{"compound": "bare W(110)", "system": "surface W atom (bonded to 10 W, and to F and B of the adsorbate; 0.1 Å above the adsorbate-free surface's top heavy atom; one of 3 alike) beside intact adsorbed BF3, coverage 0.88 per nm²", "method": "r2SCAN ΔSCF on r2SCAN+rVV10 geometries", "remark": "its lab check passed, but had no case like this", "core-level W 4f7/2 binding energy (from the Fermi level, calibrated to one measured line) [eV]": 31.39, "core-level W 4f7/2 binding-energy shift (relative to the substrate's own line) [eV]": 0.00, "initial-state part of the W 4f7/2 shift (relative to the substrate's own line) [eV]": 0.17, "final-state (screening) part of the W 4f7/2 shift (relative to the substrate's own line) [eV]": -0.17}